amorphous Al$_{2}$O$_{3}$ with 7.2 OH/nm², reaction O-H* + GeCl4 → O-GeCl3* + HCl, 1.11 nm² periodic slab, gas held at 10 Pa; transition-state theory on optB88-vdW//r²SCAN+rVV10 (remark: r2SCAN+rVV10 missed its lab check on sticking probabilities; includes a surface proton's move; one patch of a glass that a learned potential made; the slab has a lower form); log10 of the net rate per site in s⁻¹ at 150 °C, ignoring competing reactions 4.2; log10 of the net rate per site in s⁻¹ at 250 °C, ignoring competing reactions 4.2; log10 of the net rate per site in s⁻¹ at 350 °C, ignoring competing reactions 4.0; log10 of the net rate per site in s⁻¹ at 450 °C, ignoring competing reactions 3.7
cubic scandia (Ia$\bar{3}$), Sc-site Si ($\mathrm{Si_{Sc}}$), Wyckoff position 24d, 6 O neighbors, mean distance 2.12 Å, chemical potentials referenced to the elemental phases (Δμ$_{i}$ = 0); r²SCAN with HSE06 band edges (remark: not checked against measurements); defect formation energy at mid-gap 3.29 eV; favored charge state for the Fermi level at the gap center 1 e
tungsten disilicide (I4/mmm), freestanding nanowire (growth direction [100], diameter 0.8 nm), 12 atoms per unit cell, composition W$_{4}$Si$_{8}$; r2SCAN meta-GGA (remark: not checked against measurements); E − E$_{bulk}$ per atom at 0 K 1.161 eV per atom; excess energy per unit nominal surface area at 0 K 2.77 J/m²
clean Cu(100) single-crystal surface, ordered monolayer of the sulfonic acid C18H38O3S (R-SO3H → RSO3* + ½ H2, R = octadecyl), molecules packed at 3.94 per nm², 1 to a cell; rev-vdW-DF2 (remark: this kind of calculation missed its lab check; such tilts were far too large); off-normal tilt of the molecular chains 48 deg
reaction Ru(C6H6)(chd)* → Ru(C6H6)* + chd* on Ru(0001) precovered with 5.0 O per nm², 1.59 nm² cell, chd: 1,3-cyclohexadiene; harmonic transition-state theory on r²SCAN+rVV10//rev-vdW-DF2 (remark: the same calculation in rev-vdW-DF2 missed its lab check on clean surfaces' barriers; the path may rise further; any barrier to entering the layer is left out; only an estimate, as no saddle converged; may be too fast, as any rise to the separated fragments isn't counted); log10 of the reactive sticking coefficient at 300 °C, neglecting site blocking by the layer 0.0
amorphous TiO$_{2}$ with 4.1 OH/nm², reaction OH* + Hacac → acac* + H2O (Hacac = acetylacetone (enol)), 1.46 nm² periodic slab, gas held at 10 Pa; transition-state theory on HSE06-D3(BJ)//r²SCAN+rVV10 (remark: r2SCAN+rVV10 missed its lab check on sticking probabilities; one patch of a glass that a learned potential made; with estimated vibrations); log10 of the net rate per site in s⁻¹ at 150 °C, ignoring competing reactions 2.8; log10 of the net rate per site in s⁻¹ at 250 °C, ignoring competing reactions 2.7; log10 of the net rate per site in s⁻¹ at 350 °C, ignoring competing reactions 2.5; log10 of the net rate per site in s⁻¹ at 450 °C, ignoring competing reactions 2.4
atomic chlorine overlayer on the nickel (111) surface, simulation cell of 0.85 nm² in the surface plane; rev-vdW-DF2; WF at 5.9 per nm² 5.36 eV; average Bader charge per adsorbate at a coverage of 5.9 nm⁻² -0.44 e; WF at 7.1 per nm² 5.51 eV; average Bader charge per adsorbate at a coverage of 7.1 nm⁻² -0.43 e; WF at 8.3 per nm² 5.76 eV; average Bader charge per adsorbate at a coverage of 8.3 nm⁻² -0.42 e
low-density amorphous InGaZnO$_{4}$ (5.53 g/cm³), O atom (bonded to 2 In and 1 Zn; 2.86 Å from the defect) at an O vacancy (charge +2; the missing O was bonded to 3 In and 1 Ga; nearest metals Ga at 2.1 Å, In at 2.4 Å, In at 2.4 Å, In at 2.6 Å and In at 3.1 Å); LAK on r²SCAN geometries (remark: such values missed their lab check; a learned potential made the glass); C_Q (e²qQ/h) of ¹⁷O 6.26 MHz
β-Si$_{3}$N$_{4}$(0001), surface coverage 6.0 NH$_{2}$ nm⁻² and 6.0 NH nm⁻², reaction N-SiH(NMe2)2* + H → N-Si(NMe2)2* + H2 (hydrogen abstraction by a radical; following N-H* + SiH(NMe2)3 → N-SiH(NMe2)2* + HNMe2; the grafted Si is bonded to one NH of the surface), 1.50 nm² slab cell; rev-vdW-DF2//r²SCAN+rVV10 (remark: not checked against measurements; no saddle was found); overall kinetic barrier for reaction and desorption (largest cumulative climb between any state and a later one) 0.05 eV
amorphous In-Zn-O (In:Zn = 1:3) containing one interstitial O$_{2}$ molecule; HISS (remark: a learned potential made the glass; not checked against measurements, and a related check on crystals missed); standard deviation over sites beside voids of the effective correlation energy U 0.41 eV
the aqueous reaction H2O2 + Ga(OH)2(NHGa(OH)2(H2O))(H2O) → Ga(OH)2(OOH)(H2O) + Ga(OH)2(NH2)(H2O), undissociated molecules at 1 mol/L in pure water, no explicit solvent; DLPNO-CCSD(T)/CBS//B3LYP-D4 plus ωB97M-V/SMD solvation (remark: checked against only a few measurements); change in Gibbs energy on reaction at 25 °C -5.9 kJ/mol
Si dangling bond (backed by two O and one Ge) with added F near the interface of SiO2 on Ge(001), 1.1 Å from interface 2 on the amorphous SiO$_{2}$ side; HISS (remark: one site in one model; the site was built around H, so may be tight; a lower structure may be missing; not checked against measurements); energy of passivation with F$_{2}$ molecules as the source or sink of atoms (E$_{F}$ midway between the Ge VBM and CBM, negative if exothermic) -5.07 eV; defect passivation energy with HF as the reactant and 1/2 H$_{2}$ as the byproduct (Fermi energy at the center of the germanium bandgap, negative if exothermic) -2.03 eV
AlHI2 adsorbed on Al/Rh-terminated RhAl(110); rev-vdW-DF2 (remark: this method missed its lab check; a bond is so stretched that an adsorbate may be little more than its pieces; some starts fell apart, so it may be short-lived); adsorption energy E$_{ads}$ (negative = bound) -3.11 eV; ΔE$_{f}$ (vs. Al(s), HI(g), H$_{2}$(g)) -4.53 eV
water interstitial (H2O or 2 OH) in amorphous In-Ga-Zn oxide of atomic ratio In:Ga:Zn = 10:1:1, Fermi level at the conduction band minimum, against water vapour; HISS (remark: a learned potential made the glass; not checked against measurements, and a related check on crystals missed; without dispersion); standard deviation over sites beside voids of the formation energy (charge 0, as two hydroxyls) 0.25 eV; standard deviation over sites beside voids of the formation energy (charge 0, as a whole molecule) 0.35 eV
disilicon dinitride oxide (Cmc2$_{1}$), F–vacancy defect pair ($\mathrm{F_{O}}$–$\mathrm{Va_{Si}}$), charge -1, spin 1, about C1 symmetry, nucleus: Si with 1 O at 1.63 Å and 3 N at 1.69 to 1.74 Å, 1.69 Å from the atom with the most spin; DD-PBE0 on HSE06 geometries (remark: the isotropic part lacks core polarization); isotropic hyperfine interaction with the ²⁹Si nucleus 15.7 MHz; axial component b of the ²⁹Si hyperfine tensor (A∥ = a + 2b) -1.22 MHz
V_O in a-In-Zn-O (In:Zn = 1:1), mean over 4 sites with 4 In around the O site, Fermi level at the conduction band minimum, against ½O2; HSE06 hybrid DFT (remark: a learned potential made the glass; not checked against measurements); E$_{form}$, charge state +2 2.47 eV
bare m-WO$_{3}$(001) with adsorbed HfI$_{4}$, adsorbed as the whole molecule, 0.92 per square nanometre; r²SCAN+rVV10; net atoms-in-molecules (Bader) charge on the adsorbate 0.24 e; shift in the local vacuum level above the surface upon adsorption 0.22 eV
Cl_i in amorphous In$_{2}$O$_{3}$, at a site where it rests at charge -1 as a chloride ion, with Cl bonded to In at 2.67 Å, In at 2.72 Å, In at 2.89 Å, In at 2.96 Å, Fermi level at the conduction band minimum, against ½Cl2; HISS (remark: a learned potential made the glass; not checked against measurements; one site in one model); E$_{form}$, charge state -1 -0.09 eV
electron-impact fragmentation of HCS gas into the cation CH⁺ and the atomic anion S⁻; PBE0-D3(BJ)//ωB97X-D3(BJ) (remark: not checked against measurements); reaction threshold energy from thermochemistry at 0 K 15.09 eV
α-cristobalite SiO$_{2}$(101) surface with 4.9 single silanol groups per nm², band of the O-H stretch of OH bonded to Hf (the 3rd highest in wavenumber of 3 such; one mode per cell) at the reacting site before the step Hf-O-H* + HfCl4 → Hf-O-HfCl3* + HCl (earlier: HfCl4 binds at O-H and loses Cl as HCl, then H2O replaces the grafted group's Cl with OH, releasing HCl (three times)), lateral cell size 1.6 nm²; rev-vdW-DF2 (remark: not checked against measurements); out-of-plane IR intensity per cell 18 km/mol
the Al-terminated θ-CuAl2(110) / CsCl-type RhAl(110) junction, listed from the bottom up, matched at 5:8 surface cells, strained by up to 0.4%, each crystal's close-packed rows turned from the last one's by 22°; r2SCAN meta-GGA (remark: an idealized interface); interlayer spacing (between the lower CuAl2 and the upper RhAl) 2.06 Å; shortest Al-Al distance (between the lower CuAl2 and the upper RhAl) 2.55 Å; distance of closest approach between Al atoms of CuAl$_{2}$ and Rh atoms of the RhAl on top of it 2.41 angstrom; distance of closest approach between Cu atoms of CuAl$_{2}$ and Al atoms of the RhAl on top of it 2.59 angstrom; distance of closest approach between Cu atoms of CuAl$_{2}$ and Rh atoms of the RhAl on top of it 2.72 angstrom
SnO2 (P42/mnm) with Nb on 6.25% of the Sn sites (1.7×10²¹ cm⁻³), periodic array of neutral dopants, at the undoped r2SCAN lattice, no spin-orbit coupling; r2SCAN meta-GGA (remark: not checked against measurements; dopant states pin the Fermi level, so the carrier count is an estimate); band velocity relative to the undoped band's (corrected for the array's band folding, conduction band, at the level that 0.5 electrons per dopant would reach) 0.98; spectral weight kept by the unfolded band (conduction band, at the level that 0.5 electrons per dopant would reach) 93 %; share of the band on Nb (conduction band, at the level that 0.5 electrons per dopant would reach) 1.0 %; share of the band on the replaced atom before doping (conduction band, at the level that 0.5 electrons per dopant would reach) 3.3 %
polar orthorhombic (Pca21) ZrO2 with Si on 3.12% of the cation sites and uncompensated vacancies on 3.12% of the O sites, stress-free, one quasi-random Zr31SiO62 cell, uniform polarization reversal with the polar and spacer layers swapping roles; r²SCAN+rVV10 (remark: this method missed its lab check; real films switch at far lower fields); homogeneous-switching coercive field from the path's steepest slope, forward 9.8 MV/cm; intrinsic coercive field from the maximum slope of the switching path, backward 5.9 MV/cm
HfV2H4 (I41/a), r2SCAN structure; HSE06 hybrid DFT; ⟨v$_{F}$⟩ 3.75 ×10⁵ m/s
gaseous Y(EtCp)2⁺, singlet, rearranged, cation of: bis(ethylcyclopentadienyl)yttrium; ωB97X-D3(BJ); ZPE correction 7.719 eV
Mn adatom on a free-standing 1T-SnS$_{2}$ monolayer with a nearest-neighbour S divacancy across the layer, one vacancy in the top and one in the bottom face; rev-vdW-DF2 on r²SCAN+rVV10 geometries (remark: the same calculation in r2SCAN+rVV10 missed its lab check); energy at the top of the pass-through barrier, relative to the atom far from the sheet -2.05 eV; energy change from an adatom on the pristine sheet to the transition state for crossing the sheet 1.38 eV
gas-phase reaction Zn(CF3)Cl → ZnCl + CF3; a collision-limit estimate on ωB97M-V//PBE0-D3(BJ) (remark: not checked against measurements); log₁₀ of the upper-bound high-pressure-limit rate coefficient in s⁻¹ at 200 °C -15.0; log₁₀ of the upper-bound high-pressure-limit rate coefficient in s⁻¹ at 300 °C -9.2; log₁₀ of the upper-bound high-pressure-limit rate coefficient in s⁻¹ at 400 °C -5.1
POF$_{3}$/Mo(110); rev-vdW-DF2; d$_{min}$(O–Mo), adsorbate O to surface Mo 2.09 angstrom; d$_{min}$(P–Mo), adsorbate P to surface Mo 2.40 angstrom; d$_{min}$(F–Mo), adsorbate F to surface Mo 2.26 angstrom; O–P bond distance in the adsorbate 1.68 angstrom; max. P-F bond length (adsorbate) 1.83 angstrom
the gas-phase dissociation SiMe2(nPr) → SiMe2 + nPr; ωB97M-V//ωB97X-D3(BJ) (remark: not checked against measurements); bond dissociation energy (BDE) at 0 K 2.40 eV
free-standing ZrO$_{2}$ slab (parent phase: tetragonal P42/nmc, orientation: (100), cation layers: 8), indices based on a 3.6 × 3.6 × 5.2 Å unit cell, +1.5% in-plane biaxial strain, no adsorbates; r²SCAN+rVV10 (remark: not checked against measurements; it may have no barrier to the lower form; only metastable); magnitude of the lateral cation–anion polar displacement at the film's mid-thickness 0.026 angstrom; abs. OOP polar displacement, cations vs. anions, film center 0.000 angstrom
oxygen vacancy in a metal-insulator-metal structure with amorphous Al$_{2}$O$_{3}$ and W(110) electrodes, 3.7 angstrom from the electrode's outer atomic plane at interface no. 1, inside non-crystalline Al$_{2}$O$_{3}$, bonding partners 3 Al, 8.8×10¹³ per square centimetre; LAK (remark: one site in one model; unstable Bader basins); Bader electron transfer from the defect to the electrode 0.09
third transition state in the aqueous cleavage of the Si-Si bond of Si(OH)-Si under the dimer of a nine-atom cage cut from Si(100) and capped with H (a cluster model of silicon) by HF2⁻, 3 further explicit waters, etchant at 1 mol/L, associative path; at this point: 3 H transfers; B3LYP-D4/C-PCM; distance between the central Si and the leaving Si 3.916 angstrom; imaginary frequency magnitude 989 cm-1